formula & symmetry & functional & remark & mixing enthalpy with respect to Fm$\bar{3}$m VW$_3$ and Fm$\bar{3}$m VCr$_3$ [meV per atom] \\
\hline
V3Cr7W2 & Immm & LDA & doubtful: it includes the strain energy of another functional's geometry & 23.86 \\